Computed values

Formula & Symmetry & Case & Method & Remark & Number density of defects degrading the 300 K lattice thermal conductivity by 10% [cm⁻³] & Number density of defects degrading the 300 K lattice thermal conductivity by 50% [cm⁻³] \\
\hline
alpha-alumina & R3̄c, rhombohedral & Cuᵢ center, charge state +2, 1 unpaired electron, free-carrier scattering neglected, directionally averaged & r²SCAN + T-matrix and Boltzmann transport & this method missed its lab check on dopants that give free carriers; the defect's scattering is probably a little low; leaves out scattering by the defect's spin or reorientation & 1.1e+19 & 1.7e+20 \\